We ran r²SCAN on an O atom (bonded to 1 Ga and 2 Zn; 3.31 Å from the defect) at interstitial H (charge -1; as a hydroxyl; nearest metals Zn at 2.6 Å, In at 2.7 Å, Ga at 2.7 Å, Zn at 2.8 Å and Ga at 2.9 Å) in amorphous InGaZnO4 of low density (4.75 g/cm³) (remark: not checked against measurements; a learned potential made the glass; metals trap two of the electrons, and in HSE06 such forms are almost never as stable as charge +1; includes a lasting rearrangement of the glass; without the cell's charged background, about 0.2 eV higher per unit of positive charge; with the core hole its sign may differ) and found that its initial-state O 1s binding-energy shift (relative to its element's mean in the defect-free film) is -0.36 eV and its initial-state O 1s binding-energy shift (relative to the same atom without the defect) is -0.04 eV.